Simulation summary

Q: What does r2SCAN ΔSCF on r2SCAN+rVV10 geometries give for a surface Al atom (bonded to 3 O, and to O of the adsorbate; 0.3 Å above the adsorbate-free surface's top heavy atom) beside intact adsorbed acetylacetone (enol) on bare α-Al2O3 (0001) substrate (coverage 0.73 × 10¹⁴ cm⁻²) (remark: its calibration, in a metal, may not carry over; at best metastable, as a reacted form is lower)?
A: The Al 2p3/2 BE (vs. E_vac of the adsorbate-free surface, one-point calibration to experiment) is 78.62 eV.